First-principles data

Compound  Space group  Case  Theory  Directionally averaged hole effective mass (harmonic mean) [m₀]  Energy difference ΔE with respect to the unstrained lattice [meV per atom]  Average in-plane normal stress (+ tensile, − compressive) [GPa]
In3Al2P5  I-4m2  -1% biaxial strain in the (001) plane  DFT (PBEsol)  0.231  1.520  -1.044